Relaxed structures from a DFT study of S substituting for Al at the coincidence interface of Al-terminated θ-CuAl2(001) with Ta-terminated WC-type TaN(0001)

They can include metastable forms and reference structures, such as a clean host or a free molecule. Learned potentials proposed many of the starting structures, and made any amorphous part.

A slab (Al61Cu31N45STa60), relaxed in r2SCAN with the first 48 atoms held:
198
Lattice="6.0007 6.0007 0 -12.0015 6.0007 0 0 0 35.52" pbc="T T F"
N 1.68 2.054 13.746
N -9.531 5.256 13.701
N -1.928 5.659 13.749
N 5.671 6.046 13.747
N -4.745 6.469 13.737
N -7.523 7.259 13.728
N -5.535 9.249 13.729
N -1.137 2.862 13.8
N -3.934 3.651 13.75
N 3.668 4.057 13.757
N -6.737 4.447 13.77
N 0.883 4.844 13.791
N 2.879 6.842 13.792
N 0.071 7.654 13.776
N -2.721 8.462 13.771
Ta -2.366 4.076 15.233
Ta -5.137 4.861 15.187
Ta -7.973 5.676 15.172
Ta -0.339 6.023 15.22
Ta -10.721 6.429 15.155
Ta -3.154 6.846 15.186
Ta 1.687 8.048 15.224
Ta -8.712 8.436 15.191
Ta -3.969 9.682 15.174
Ta -6.727 10.421 15.196
Ta -1.525 1.22 15.271
Ta 0.488 3.234 15.269
Ta 2.478 5.23 15.32
Ta -5.948 7.657 15.251
Ta -1.124 8.832 15.311
Cu -6.841 4.748 17.242
Cu -3.059 8.53 17.239
Cu -9.945 7.494 17.337
Cu -5.804 11.642 17.342
Cu -2.603 2.602 17.419
Cu -0.912 4.29 17.423
Al -4.739 3.614 17.632
Al -9.335 5.018 17.601
Al -1.927 6.425 17.613
Al -4.758 6.456 17.589
Al 0.818 6.852 17.598
Al -8.035 9.699 17.561
Al -7.471 7.071 17.698
Al -5.394 9.16 17.7
Al -0.283 1.967 17.804
Al 1.44 4.119 17.8
Al 3.557 6.237 17.795
Al -1.16 8.836 18.72
Ta -1.534 1.256 6.513
Ta 0.467 3.257 6.513
Ta -2.331 4.054 6.514
Ta -5.13 4.853 6.507
Ta 2.467 5.257 6.514
Ta -7.932 5.655 6.5
Ta -0.331 6.055 6.515
Ta -10.735 6.457 6.503
Ta -3.13 6.854 6.507
Ta -5.932 7.655 6.5
Ta 1.67 8.055 6.515
Ta -8.734 8.458 6.504
Ta -1.129 8.854 6.508
Ta -3.931 9.655 6.5
Ta -6.734 10.458 6.504
N 1.665 2.059 7.98
N -1.133 2.856 7.989
N -3.932 3.654 7.987
N 3.666 4.058 7.981
N -6.732 4.454 7.979
N 0.868 4.856 7.99
N -9.534 5.257 7.973
N -1.931 5.655 7.987
N 5.665 6.058 7.98
N -4.732 6.455 7.978
N 2.867 6.856 7.99
N -7.534 7.257 7.973
N 0.069 7.655 7.988
N -2.731 8.455 7.979
N -5.534 9.257 7.973
Ta -1.528 1.251 9.416
Ta 0.472 3.251 9.415
Ta -2.326 4.049 9.414
Ta -5.126 4.849 9.405
Ta 2.473 5.251 9.417
Ta -7.927 5.65 9.395
Ta -0.326 6.05 9.416
Ta -10.729 6.452 9.398
Ta -3.125 6.849 9.405
Ta -5.927 7.65 9.397
Ta 1.674 8.05 9.416
Ta -8.729 8.452 9.401
Ta -1.125 8.849 9.409
Ta -3.926 9.65 9.396
Ta -6.729 10.452 9.401
N -9.531 5.253 10.846
N 1.668 2.058 10.859
N -1.13 2.853 10.879
N -3.93 3.651 10.87
N 3.667 4.057 10.863
N -6.73 4.449 10.861
N 0.871 4.853 10.88
N -1.928 5.653 10.87
N 5.666 6.056 10.86
N -4.731 6.454 10.858
N 2.871 6.853 10.88
N -7.53 7.255 10.851
N 0.071 7.653 10.875
N -2.726 8.453 10.861
N -5.531 9.253 10.851
Ta -1.528 1.252 12.337
Ta 0.471 3.251 12.336
Ta -2.327 4.05 12.325
Ta -5.129 4.849 12.31
Ta 2.473 5.251 12.34
Ta -7.926 5.649 12.295
Ta -0.324 6.051 12.329
Ta -10.73 6.453 12.293
Ta -3.126 6.852 12.31
Ta -5.928 7.651 12.303
Ta 1.673 8.048 12.329
Ta -8.728 8.453 12.304
Ta -1.126 8.85 12.333
Ta -3.925 9.65 12.295
Ta -6.73 10.452 12.305
Cu -3.782 1.992 19.336
Cu -9.161 8.384 19.325
Cu -6.724 10.848 19.306
Cu -0.341 5.448 19.356
Cu -6.318 5.27 19.457
Cu -3.553 8.01 19.464
Al -2.269 3.934 19.876
Al -10.616 6.282 19.882
Al -1.497 1.145 20.363
Al 0.53 3.171 20.393
Al -8.656 4.34 20.632
Al -5.461 9.163 20.646
Al -5.525 3.156 20.725
Al 3.407 4.267 20.685
Al -4.243 5.974 20.701
Al 1.571 6.083 20.655
Al -7.396 7.211 20.663
Al -1.461 7.212 20.751
Cu -6.423 11.235 21.641
Cu -3.443 2.199 21.688
Cu -0.534 5.13 21.737
Cu -9.525 8.066 21.654
Cu -6.494 5.186 21.84
Cu -3.478 8.203 21.862
Al 0.414 1.258 22.814
Al -7.476 9.147 22.845
Al -1.472 3.179 22.942
Al 1.509 4.158 22.877
Al -4.369 4.263 22.878
Al 3.465 6.132 22.857
Al 0.488 7.146 22.866
Al -8.569 6.059 22.99
Al -2.509 6.172 23.006
Al -5.527 7.268 22.986
Al -1.42 9.109 23.009
Al -4.504 10.163 23.073
Cu -3.543 2.195 24.062
Cu -9.526 8.125 24.083
Cu -6.553 11.253 24.074
Cu -6.359 5.195 24.227
Cu -0.508 5.234 24.291
Cu -3.503 8.166 24.363
Cu -6.01 8.978 24.863
Al -10.488 6.095 25.142
Al -1.506 1.19 25.244
Al 0.5 3.065 25.154
Al 1.752 5.845 25.229
Al 3.654 3.982 25.346
Al -8.383 4.233 25.279
Al -0.188 7.811 25.342
Al -7.632 7.062 25.386
Cu -2.07 3.698 25.531
Al -4.453 4.246 25.561
Al -2.469 6.249 25.741
Al -5 7.026 26.02
Cu -3.744 1.975 26.405
Cu -4.356 9.585 26.614
Cu -6.366 11.261 26.622
Cu -6.446 5.113 26.699
Cu -9.492 7.938 26.731
Al -0.506 4.815 27.023
Al -6.753 8.953 27.392
Al 2.047 4.132 27.491
Al 0.064 1.868 27.552
Al 3.773 6.329 27.743
Al -5.431 3.15 27.834
Al -10.2 5.777 27.809
Al 1.187 6.524 28.041
Al -1.296 7.295 27.955
Al -2.195 9.955 27.972
Al -2.37 3.105 28.053
Al -7.71 6.676 28.22
Al -3.805 7.913 28.343
Al -5.14 5.832 28.691
S -4.02 3.948 29.529

A slab (Al62Cu31N45Ta60), relaxed in r2SCAN with the first 48 atoms held:
198
Lattice="6.0007 6.0007 0 -12.0015 6.0007 0 0 0 35.52" pbc="T T F"
N 1.68 2.054 13.746
N -9.531 5.256 13.701
N -1.928 5.659 13.749
N 5.671 6.046 13.747
N -4.745 6.469 13.737
N -7.523 7.259 13.728
N -5.535 9.249 13.729
N -1.137 2.862 13.8
N -3.934 3.651 13.75
N 3.668 4.057 13.757
N -6.737 4.447 13.77
N 0.883 4.844 13.791
N 2.879 6.842 13.792
N 0.071 7.654 13.776
N -2.721 8.462 13.771
Ta -2.366 4.076 15.233
Ta -5.137 4.861 15.187
Ta -7.973 5.676 15.172
Ta -0.339 6.023 15.22
Ta -10.721 6.429 15.155
Ta -3.154 6.846 15.186
Ta 1.687 8.048 15.224
Ta -8.712 8.436 15.191
Ta -3.969 9.682 15.174
Ta -6.727 10.421 15.196
Ta -1.525 1.22 15.271
Ta 0.488 3.234 15.269
Ta 2.478 5.23 15.32
Ta -5.948 7.657 15.251
Ta -1.124 8.832 15.311
Cu -6.841 4.748 17.242
Cu -3.059 8.53 17.239
Cu -9.945 7.494 17.337
Cu -5.804 11.642 17.342
Cu -2.603 2.602 17.419
Cu -0.912 4.29 17.423
Al -4.739 3.614 17.632
Al -9.335 5.018 17.601
Al -1.927 6.425 17.613
Al -4.758 6.456 17.589
Al 0.818 6.852 17.598
Al -8.035 9.699 17.561
Al -7.471 7.071 17.698
Al -5.394 9.16 17.7
Al -0.283 1.967 17.804
Al 1.44 4.119 17.8
Al 3.557 6.237 17.795
Al -1.16 8.836 18.72
Ta -1.534 1.257 6.514
Ta 0.467 3.257 6.514
Ta -2.331 4.054 6.514
Ta -5.13 4.853 6.507
Ta 2.467 5.257 6.514
Ta -7.932 5.655 6.5
Ta -0.33 6.055 6.515
Ta -10.735 6.457 6.503
Ta -3.13 6.854 6.507
Ta -5.932 7.655 6.5
Ta 1.67 8.055 6.515
Ta -8.734 8.458 6.504
Ta -1.129 8.854 6.508
Ta -3.931 9.655 6.5
Ta -6.734 10.458 6.504
N 1.665 2.059 7.98
N -1.133 2.856 7.99
N -3.932 3.654 7.987
N 3.666 4.059 7.981
N -6.732 4.454 7.979
N 0.868 4.856 7.99
N -9.534 5.257 7.973
N -1.931 5.655 7.987
N 5.665 6.059 7.98
N -4.732 6.455 7.978
N 2.868 6.856 7.99
N -7.534 7.257 7.973
N 0.069 7.655 7.988
N -2.731 8.455 7.979
N -5.534 9.258 7.973
Ta -1.528 1.251 9.416
Ta 0.472 3.252 9.416
Ta -2.326 4.05 9.415
Ta -5.126 4.849 9.405
Ta 2.473 5.251 9.417
Ta -7.927 5.65 9.396
Ta -0.326 6.05 9.416
Ta -10.729 6.452 9.399
Ta -3.125 6.85 9.405
Ta -5.927 7.651 9.397
Ta 1.674 8.05 9.416
Ta -8.729 8.452 9.401
Ta -1.125 8.849 9.409
Ta -3.927 9.65 9.396
Ta -6.729 10.452 9.401
N -9.531 5.253 10.846
N 1.668 2.058 10.859
N -1.13 2.853 10.879
N -3.93 3.651 10.87
N 3.667 4.057 10.863
N -6.73 4.449 10.861
N 0.871 4.853 10.88
N -1.928 5.653 10.87
N 5.666 6.056 10.86
N -4.731 6.454 10.858
N 2.871 6.853 10.881
N -7.53 7.255 10.851
N 0.071 7.653 10.875
N -2.726 8.454 10.861
N -5.531 9.254 10.851
Ta -1.528 1.252 12.337
Ta 0.471 3.251 12.337
Ta -2.327 4.05 12.325
Ta -5.129 4.849 12.311
Ta 2.473 5.251 12.34
Ta -7.926 5.649 12.295
Ta -0.324 6.051 12.329
Ta -10.73 6.453 12.293
Ta -3.126 6.852 12.31
Ta -5.928 7.652 12.303
Ta 1.673 8.048 12.33
Ta -8.728 8.453 12.305
Ta -1.126 8.85 12.333
Ta -3.925 9.65 12.295
Ta -6.73 10.452 12.306
Cu -3.763 1.966 19.346
Cu -9.155 8.405 19.319
Cu -6.726 10.836 19.311
Cu -6.3 5.265 19.44
Cu -0.337 5.447 19.377
Cu -3.543 7.969 19.458
Al -2.266 3.926 19.879
Al -10.627 6.303 19.868
Al -1.49 1.143 20.381
Al 0.536 3.194 20.403
Al -7.399 7.21 20.648
Al -5.451 9.146 20.642
Al -2.692 10.322 20.575
Al -5.496 3.144 20.711
Al 3.392 4.288 20.705
Al -4.236 5.931 20.704
Al 1.548 6.11 20.722
Al -1.461 7.203 20.779
Cu -9.526 8.081 21.639
Cu -6.417 11.22 21.644
Cu -3.421 2.195 21.727
Cu -6.512 5.189 21.797
Cu -0.528 5.15 21.784
Cu -3.5 8.147 21.862
Al 0.406 1.273 22.778
Al -7.461 9.137 22.844
Al -4.409 4.207 22.899
Al 1.511 4.173 22.929
Al -8.614 6.056 22.935
Al 3.47 6.141 22.904
Al 0.501 7.218 22.942
Al -1.486 9.154 22.888
Al -1.459 3.188 23
Al -5.536 7.23 22.992
Al -2.538 6.113 23.07
Al -4.519 10.103 23.102
Cu -9.495 8.16 24.061
Cu -6.55 11.227 24.066
Cu -3.506 2.181 24.167
Cu -6.434 5.141 24.172
Cu -0.479 5.249 24.312
Cu -3.482 8.071 24.417
Cu -6.023 8.923 24.899
Al -10.576 6.256 25.108
Al -0.821 7.874 25.15
Al -1.431 1.2 25.273
Al 0.566 3.063 25.26
Al 1.734 5.984 25.319
Al -2.666 10.243 25.256
Al 3.62 4.027 25.356
Al -7.732 6.951 25.351
Cu -2.016 3.686 25.558
Al -4.477 4.118 25.553
Al -2.637 6.104 25.943
Al -5.165 6.808 25.923
Cu -6.625 4.89 26.542
Cu -3.548 1.966 26.648
Cu -6.239 11.021 26.575
Cu -4.429 9.098 26.815
Al -0.386 5.026 26.872
Cu -9.353 7.867 26.9
Al -6.888 8.782 27.399
Al 0.23 8.753 27.416
Al 0.284 1.425 27.532
Al 1.973 4.051 27.551
Al -9.989 5.438 27.573
Al 3.792 6.036 27.595
Al -1.693 2.958 28.028
Al -2.249 9.532 27.959
Al -7.63 6.405 28.266
Al -1.429 6.934 28.327
Al -3.978 7.223 28.341
Al 1.254 6.473 28.486
Al -5.394 5.058 28.764
Al -3.911 2.802 29.323

A slab (Al61Cu31N45STa60), relaxed in r2SCAN with the first 48 atoms held:
198
Lattice="6.0007 6.0007 0 -12.0015 6.0007 0 0 0 35.52" pbc="T T F"
N 1.68 2.054 13.746
N -9.531 5.256 13.701
N -1.928 5.659 13.749
N 5.671 6.046 13.747
N -4.745 6.469 13.737
N -7.523 7.259 13.728
N -5.535 9.249 13.729
N -1.137 2.862 13.8
N -3.934 3.651 13.75
N 3.668 4.057 13.757
N -6.737 4.447 13.77
N 0.883 4.844 13.791
N 2.879 6.842 13.792
N 0.071 7.654 13.776
N -2.721 8.462 13.771
Ta -2.366 4.076 15.233
Ta -5.137 4.861 15.187
Ta -7.973 5.676 15.172
Ta -0.339 6.023 15.22
Ta -10.721 6.429 15.155
Ta -3.154 6.846 15.186
Ta 1.687 8.048 15.224
Ta -8.712 8.436 15.191
Ta -3.969 9.682 15.174
Ta -6.727 10.421 15.196
Ta -1.525 1.22 15.271
Ta 0.488 3.234 15.269
Ta 2.478 5.23 15.32
Ta -5.948 7.657 15.251
Ta -1.124 8.832 15.311
Cu -6.841 4.748 17.242
Cu -3.059 8.53 17.239
Cu -9.945 7.494 17.337
Cu -5.804 11.642 17.342
Cu -2.603 2.602 17.419
Cu -0.912 4.29 17.423
Al -4.739 3.614 17.632
Al -9.335 5.018 17.601
Al -1.927 6.425 17.613
Al -4.758 6.456 17.589
Al 0.818 6.852 17.598
Al -8.035 9.699 17.561
Al -7.471 7.071 17.698
Al -5.394 9.16 17.7
Al -0.283 1.967 17.804
Al 1.44 4.119 17.8
Al 3.557 6.237 17.795
Al -1.16 8.836 18.72
Ta -1.534 1.256 6.513
Ta 0.467 3.257 6.513
Ta -2.331 4.054 6.514
Ta -5.13 4.853 6.507
Ta 2.467 5.257 6.514
Ta -7.932 5.655 6.5
Ta -0.33 6.055 6.515
Ta -10.735 6.457 6.503
Ta -3.13 6.854 6.507
Ta -5.932 7.655 6.5
Ta 1.67 8.055 6.515
Ta -8.734 8.458 6.504
Ta -1.129 8.854 6.508
Ta -3.931 9.655 6.5
Ta -6.734 10.458 6.504
N 1.665 2.058 7.98
N -1.133 2.856 7.989
N -3.932 3.654 7.987
N 3.666 4.058 7.981
N -6.732 4.454 7.979
N 0.868 4.856 7.99
N -9.534 5.257 7.973
N -1.931 5.655 7.987
N 5.665 6.058 7.98
N -4.732 6.455 7.978
N 2.868 6.856 7.99
N -7.534 7.257 7.973
N 0.069 7.655 7.988
N -2.731 8.455 7.979
N -5.534 9.257 7.973
Ta -1.528 1.251 9.416
Ta 0.472 3.251 9.415
Ta -2.326 4.049 9.414
Ta -5.126 4.849 9.405
Ta 2.473 5.251 9.417
Ta -7.927 5.65 9.396
Ta -0.326 6.05 9.416
Ta -10.729 6.452 9.398
Ta -3.125 6.849 9.405
Ta -5.927 7.65 9.397
Ta 1.674 8.049 9.416
Ta -8.729 8.452 9.401
Ta -1.125 8.849 9.409
Ta -3.926 9.65 9.396
Ta -6.729 10.452 9.401
N -9.531 5.253 10.846
N 1.668 2.058 10.859
N -1.13 2.853 10.879
N -3.93 3.651 10.87
N 3.667 4.057 10.863
N -6.73 4.449 10.861
N 0.871 4.853 10.88
N -1.928 5.653 10.87
N 5.666 6.056 10.86
N -4.731 6.454 10.858
N 2.871 6.853 10.88
N -7.53 7.255 10.851
N 0.071 7.653 10.875
N -2.726 8.453 10.861
N -5.531 9.253 10.851
Ta -1.528 1.252 12.337
Ta 0.471 3.251 12.336
Ta -2.327 4.05 12.325
Ta -5.129 4.849 12.31
Ta 2.473 5.251 12.34
Ta -7.926 5.648 12.295
Ta -0.324 6.051 12.329
Ta -10.73 6.453 12.293
Ta -3.126 6.852 12.31
Ta -5.928 7.651 12.303
Ta 1.673 8.048 12.329
Ta -8.728 8.453 12.305
Ta -1.126 8.85 12.333
Ta -3.925 9.649 12.295
Ta -6.73 10.452 12.305
Cu -3.784 1.989 19.337
Cu -9.157 8.388 19.319
Cu -6.725 10.847 19.306
Cu -0.346 5.453 19.357
Cu -6.333 5.274 19.46
Cu -3.554 8.03 19.473
Al -2.302 3.962 19.858
Al -10.622 6.288 19.875
Al -1.502 1.159 20.364
Al 0.516 3.18 20.386
Al -8.672 4.348 20.64
Al -5.528 3.166 20.72
Al 3.389 4.283 20.671
Al -4.254 5.977 20.692
Al 1.551 6.097 20.667
Al -7.403 7.209 20.666
Al -5.463 9.166 20.654
Al -1.465 7.224 20.758
Cu -9.536 8.068 21.639
Cu -6.434 11.233 21.643
Cu -3.462 2.202 21.688
Cu -0.548 5.133 21.74
Cu -6.511 5.192 21.846
Cu -3.486 8.203 21.876
Al 0.398 1.26 22.782
Al 3.446 6.132 22.849
Al -7.496 9.156 22.827
Al -1.499 3.166 22.929
Al 1.494 4.161 22.864
Al -4.401 4.255 22.882
Al 0.451 7.163 22.891
Al -8.579 6.068 23.007
Al -2.533 6.158 22.982
Al -5.547 7.289 22.981
Al -1.444 9.125 23.029
Al -4.519 10.151 23.106
Cu -3.579 2.169 24.063
Cu -9.541 8.13 24.053
Cu -6.575 11.256 24.08
Cu -6.397 5.245 24.239
Cu -0.558 5.221 24.289
Cu -3.494 8.14 24.389
Cu -6.098 8.97 24.879
Al 0.438 3.046 25.087
Al -10.513 6.102 25.128
Al 1.663 5.841 25.242
Al -1.592 1.14 25.259
Al 3.578 4.021 25.295
Al -8.446 4.25 25.3
Al -0.368 7.743 25.377
Cu -2.079 3.602 25.513
Al -4.52 4.14 25.522
Al -7.75 7.023 25.541
Al -2.58 6.123 25.705
Al -5.081 7.024 25.939
Cu 2.157 7.92 26.415
Cu -9.682 8.049 26.604
Cu -4.45 9.688 26.63
Cu -6.497 5.048 26.677
Cu -6.439 11.324 26.658
Al -0.556 4.832 26.997
Al -6.899 9.017 27.381
Al -0.057 2.025 27.544
Al 2.039 4.204 27.529
Al -5.649 3.064 27.781
Al -10.22 5.944 27.77
Al 3.702 6.441 27.829
Al -2.589 3.255 28.048
Al -1.612 7.149 28.031
Al -2.298 9.791 27.985
Al -4.266 5.41 28.113
Al 1.055 6.557 28.141
Al -6.886 6.644 28.423
Al -4.34 7.96 28.43
S -8.726 5.545 29.479

A slab (Al61Cu31N45STa60), relaxed in r2SCAN with the first 48 atoms held:
198
Lattice="6.0007 6.0007 0 -12.0015 6.0007 0 0 0 35.52" pbc="T T F"
N 1.68 2.054 13.746
N -9.531 5.256 13.701
N -1.928 5.659 13.749
N 5.671 6.046 13.747
N -4.745 6.469 13.737
N -7.523 7.259 13.728
N -5.535 9.249 13.729
N -1.137 2.862 13.8
N -3.934 3.651 13.75
N 3.668 4.057 13.757
N -6.737 4.447 13.77
N 0.883 4.844 13.791
N 2.879 6.842 13.792
N 0.071 7.654 13.776
N -2.721 8.462 13.771
Ta -2.366 4.076 15.233
Ta -5.137 4.861 15.187
Ta -7.973 5.676 15.172
Ta -0.339 6.023 15.22
Ta -10.721 6.429 15.155
Ta -3.154 6.846 15.186
Ta 1.687 8.048 15.224
Ta -8.712 8.436 15.191
Ta -3.969 9.682 15.174
Ta -6.727 10.421 15.196
Ta -1.525 1.22 15.271
Ta 0.488 3.234 15.269
Ta 2.478 5.23 15.32
Ta -5.948 7.657 15.251
Ta -1.124 8.832 15.311
Cu -6.841 4.748 17.242
Cu -3.059 8.53 17.239
Cu -9.945 7.494 17.337
Cu -5.804 11.642 17.342
Cu -2.603 2.602 17.419
Cu -0.912 4.29 17.423
Al -4.739 3.614 17.632
Al -9.335 5.018 17.601
Al -1.927 6.425 17.613
Al -4.758 6.456 17.589
Al 0.818 6.852 17.598
Al -8.035 9.699 17.561
Al -7.471 7.071 17.698
Al -5.394 9.16 17.7
Al -0.283 1.967 17.804
Al 1.44 4.119 17.8
Al 3.557 6.237 17.795
Al -1.16 8.836 18.72
Ta -1.534 1.257 6.513
Ta 0.467 3.257 6.513
Ta -2.331 4.054 6.514
Ta -5.13 4.853 6.507
Ta 2.467 5.257 6.514
Ta -7.932 5.655 6.5
Ta -0.331 6.055 6.515
Ta -10.735 6.458 6.503
Ta -3.13 6.854 6.507
Ta -5.932 7.655 6.5
Ta 1.67 8.055 6.515
Ta -8.734 8.458 6.504
Ta -1.129 8.854 6.508
Ta -3.931 9.655 6.5
Ta -6.734 10.458 6.504
N 1.665 2.059 7.98
N -1.133 2.856 7.989
N -3.932 3.654 7.987
N 3.666 4.059 7.981
N -6.732 4.454 7.979
N 0.868 4.857 7.99
N -9.534 5.257 7.973
N -1.931 5.655 7.987
N 5.665 6.059 7.98
N -4.732 6.455 7.978
N 2.868 6.856 7.99
N -7.534 7.258 7.973
N 0.069 7.655 7.988
N -2.731 8.455 7.979
N -5.534 9.258 7.973
Ta -1.528 1.251 9.416
Ta 0.472 3.252 9.415
Ta -2.326 4.05 9.414
Ta -5.126 4.849 9.405
Ta 2.473 5.251 9.417
Ta -7.927 5.65 9.396
Ta -0.326 6.05 9.416
Ta -10.729 6.452 9.399
Ta -3.125 6.85 9.405
Ta -5.927 7.651 9.397
Ta 1.674 8.05 9.416
Ta -8.729 8.452 9.401
Ta -1.125 8.849 9.409
Ta -3.926 9.65 9.396
Ta -6.729 10.452 9.401
N -9.531 5.253 10.846
N 1.668 2.058 10.859
N -1.13 2.853 10.879
N -3.93 3.651 10.87
N 3.667 4.057 10.863
N -6.73 4.449 10.861
N 0.871 4.853 10.88
N -1.928 5.653 10.87
N 5.666 6.056 10.859
N -4.731 6.454 10.858
N 2.871 6.853 10.88
N -7.53 7.255 10.851
N 0.07 7.653 10.875
N -2.726 8.454 10.861
N -5.531 9.254 10.851
Ta -1.529 1.252 12.337
Ta 0.471 3.251 12.337
Ta -2.327 4.05 12.325
Ta -5.129 4.849 12.31
Ta 2.473 5.251 12.34
Ta -7.926 5.649 12.295
Ta -0.324 6.051 12.329
Ta -10.731 6.453 12.293
Ta -3.126 6.852 12.31
Ta -5.928 7.652 12.303
Ta 1.673 8.048 12.329
Ta -8.728 8.454 12.305
Ta -1.126 8.85 12.333
Ta -3.925 9.65 12.295
Ta -6.73 10.452 12.305
Cu -3.783 1.969 19.346
Cu -9.177 8.397 19.314
Cu -6.716 10.845 19.295
Cu -0.337 5.451 19.392
Cu -3.553 8.006 19.445
Cu -6.339 5.265 19.458
Al -2.314 3.968 19.816
Al -10.609 6.312 19.917
Al -1.489 1.173 20.356
Al 0.521 3.199 20.414
Al 3.347 4.342 20.609
Al -8.651 4.369 20.625
Al -7.422 7.2 20.641
Al -5.487 9.133 20.622
Al -5.524 3.159 20.727
Al -4.242 5.95 20.671
Al 1.51 6.16 20.77
Al -1.467 7.219 20.792
Cu -6.412 11.246 21.607
Cu -3.43 2.25 21.707
Cu -9.502 8.133 21.657
Cu -6.469 5.214 21.844
Cu -0.548 5.157 21.809
Cu -3.512 8.189 21.803
Al 0.476 1.267 22.749
Al -7.469 9.21 22.694
Al 3.494 6.163 22.829
Al -4.445 4.215 22.923
Al 1.543 4.207 22.901
Al -1.413 3.15 22.982
Al -8.511 6.133 22.984
Al 0.423 7.219 23.033
Al -5.575 7.285 22.989
Al -1.474 9.169 22.991
Al -4.417 10.258 22.962
Al -2.611 6.129 23.051
Cu -6.449 11.175 24.033
Cu -3.472 2.229 24.11
Cu -9.333 8.212 24.15
Cu -3.548 8.261 24.191
Cu -6.43 5.153 24.251
Cu -0.547 5.21 24.324
Cu -6.738 8.77 24.965
Al -1.407 1.138 25.131
Al -10.458 6.222 25.062
Al 0.676 3.15 25.242
Al 3.42 4.417 25.16
Al 0.261 8.806 25.326
Al 1.492 6.173 25.388
Al -3.781 4.681 25.496
Al -1.902 7.033 25.461
Cu -1.686 3.44 25.639
Al -2.253 9.921 25.658
Al -7.801 6.693 25.834
Cu -4.682 9.789 25.787
Al -5.02 7.156 25.857
Cu -3.589 2.176 26.506
Cu -6.134 5.019 26.597
Cu -6.398 11.309 26.554
Cu -9.614 8.018 26.812
Al -0.662 5.208 27.025
Al -7.376 9.146 27.421
Al -0.014 1.731 27.517
Al 1.897 4.244 27.587
Al -9.962 5.563 27.561
Al 3.675 6.247 27.618
Al -1.232 8.061 27.835
Al -3.19 6.026 27.859
Al -3.996 8.707 27.959
Al 1.14 6.836 28.108
Al -2.159 3.302 28.182
Al -4.856 3.647 28.233
Al -7.675 4.566 28.549
Al -5.692 6.356 28.632
S -6.04 8.556 29.241
